Task: estimate the DFT-r2SCAN result for YAu$_{3}$ [P6$_{3}$/mmc].
Answer: electrons per atom (filled shells, Y 4d) 2.1, band centre from the Fermi level (filled shells, Y 4d) -3.20 eV, electrons per atom (filled shells, Au 5d) 9.7 and band centre from the Fermi level (filled shells, Au 5d) -4.61 eV

Q: What does r²SCAN+U give for Eu$_{2}$Mn(BO$_{3}$)$_{2}$ [C2/m]?
A: The electrons per atom (filled shells, B 2p) is 1.0, the band centre from the valence band top (filled shells, B 2p) is -8.46 eV, the electrons per atom (filled shells, O 2p) is 4.9 and the band centre from the valence band top (filled shells, O 2p) is -6.75 eV.

Q: What does DFT-r2SCAN give for Ni$_{3}$PdPt$_{12}$ [P4/mmm]?
A: The electrons per atom (filled shells, Ni 3d) is 8.7, the band centre from the Fermi level (filled shells, Ni 3d) is -2.05 eV, the electrons per atom (filled shells, Pd 4d) is 9.3, the band centre from the Fermi level (filled shells, Pd 4d) is -2.82 eV, the electrons per atom (filled shells, Pt 5d) is 8.9 and the band centre from the Fermi level (filled shells, Pt 5d) is -3.55 eV.

Task: estimate the DFT-r2SCAN result for Gd3AlVS7 [P63].
Answer: electrons per atom (filled shells, S 3p) 4.7 and band centre from the valence band top (filled shells, S 3p) -3.40 eV

Q: What does DFT-r2SCAN give for Mg$_{14}$VSn [Amm2]?
A: The electrons per atom (filled shells, V 3d) is 4.1, the band centre from the Fermi level (filled shells, V 3d) is -1.25 eV, the electrons per atom (filled shells, Sn 5s) is 1.8, the band centre from the Fermi level (filled shells, Sn 5s) is -7.69 eV, the electrons per atom (filled shells, Sn 5p) is 4.0 and the band centre from the Fermi level (filled shells, Sn 5p) is -3.03 eV.

Q: What does DFT-r2SCAN give for Y$_{3}$ZnIn$_{3}$ [C2/m]?
A: The electrons per atom (filled shells, In 5p) is 2.6 and the band centre from the Fermi level (filled shells, In 5p) is -2.03 eV.

Task: estimate the DFT-r2SCAN result for CsRbAuF$_{6}$ [Cm].
Answer: electrons per atom (filled shells, F 2p) 5.6 and band centre from the valence band top (filled shells, F 2p) -3.16 eV

Q: What does DFT-r2SCAN give for LaBO3 [P-1]?
A: The electrons per atom (filled shells, La 5d) is 1.1, the band centre from the valence band top (filled shells, La 5d) is -2.75 eV, the electrons per atom (filled shells, La 4f) is 0.2, the band centre from the valence band top (filled shells, La 4f) is -1.69 eV, the electrons per atom (filled shells, B 2p) is 1.0 and the band centre from the valence band top (filled shells, B 2p) is -3.90 eV.

Q: What does r²SCAN+rVV10 give for Bi3SbSe6 [P21/m]?
A: The electrons per atom (filled shells, Se 4p) is 4.5 and the band centre from the valence band top (filled shells, Se 4p) is -2.24 eV.

Q: What does r²SCAN+U give for KMoP$_{2}$O$_{7}$ [P2$_{1}$/c]?
A: The electrons per atom (filled shells, O 2p) is 5.0 and the band centre from the valence band top (filled shells, O 2p) is -4.26 eV.

Task: estimate the DFT-r2SCAN result for LiAcPd2Ge2 [P-3m1].
Answer: electrons per atom (filled shells, Ge 4s) 1.4, band centre from the Fermi level (filled shells, Ge 4s) -8.84 eV, electrons per atom (filled shells, Ge 4p) 3.0 and band centre from the Fermi level (filled shells, Ge 4p) -2.92 eV

Q: What does DFT-r2SCAN give for half-Heusler MgCuBi?
A: The electrons per atom (filled shells, Cu 3d) is 9.8, the band centre from the Fermi level (filled shells, Cu 3d) is -3.74 eV, the electrons per atom (filled shells, Bi 6s) is 1.8, the band centre from the Fermi level (filled shells, Bi 6s) is -11.63 eV, the electrons per atom (filled shells, Bi 6p) is 4.4 and the band centre from the Fermi level (filled shells, Bi 6p) is -3.42 eV.

Task: estimate the r²SCAN+rVV10 result for FeTe [Cmme].
Answer: electrons per atom (filled shells, Fe 3d) 6.6, band centre from the valence band top (filled shells, Fe 3d) -3.13 eV, electrons per atom (filled shells, Te 5s) 1.9, band centre from the valence band top (filled shells, Te 5s) -11.75 eV, electrons per atom (filled shells, Te 5p) 4.5 and band centre from the valence band top (filled shells, Te 5p) -3.31 eV

Task: estimate the r²SCAN+rVV10 result for C$_{15}$H$_{15}$N$_{5}$O$_{4}$ [P-1].
Answer: electrons per atom (filled shells, C 2p) 2.7, band centre from the valence band top (filled shells, C 2p) -5.27 eV, electrons per atom (filled shells, H 1s) 0.7, band centre from the valence band top (filled shells, H 1s) -5.95 eV, electrons per atom (filled shells, O 2p) 4.2 and band centre from the valence band top (filled shells, O 2p) -4.50 eV

Q: What does DFT-r2SCAN give for Sr$_{3}$P$_{3}$N$_{7}$ [P2/c]?
A: The electrons per atom (filled shells, P 3p) is 1.4, the band centre from the valence band top (filled shells, P 3p) is -6.64 eV, the electrons per atom (filled shells, N 2p) is 4.5 and the band centre from the valence band top (filled shells, N 2p) is -3.06 eV.

Q: What does DFT-r2SCAN give for Ca$_{8}$Rh$_{3}$Pd$_{2}$ [Cmmm]?
A: The electrons per atom (filled shells, Rh 4d) is 9.1, the band centre from the Fermi level (filled shells, Rh 4d) is -1.53 eV, the electrons per atom (filled shells, Pd 4d) is 9.8 and the band centre from the Fermi level (filled shells, Pd 4d) is -2.76 eV.